bixbyite diindium trioxide, Cr(In), charge +1, spin 1, on the In site with 6 O at a mean 2.19 Å, about C2 symmetry, nucleus: In with 6 O at 2.12 to 2.32 Å, 3.37 Å from the atom with the most spin, mean of 2 alike by hybrid DFT (HSE06) (remark: the isotropic part lacks core polarization) -> A_iso(¹¹⁵In) 31.3 MHz, axial hyperfine parameter b for indium-115 (with A∥ = a + 2b) 1.10 MHz
indium gallium zinc oxide (InGaZnO₄) (#10), Sn(Ga)-V(Ga) associate, Ga and Zn ordered in rows, charge -1, spin 1/2, about C1 symmetry, nucleus: In with 6 O at 2.09 to 2.25 Å, 4.81 Å from the atom with the most spin by DD-PBE0 on HSE06 geometries (remark: this charge is never the stable one; the isotropic part lacks core polarization) -> A_iso(¹¹⁵In) -12.9 MHz, axial hyperfine parameter b for indium-115 (with A∥ = a + 2b) 0.42 MHz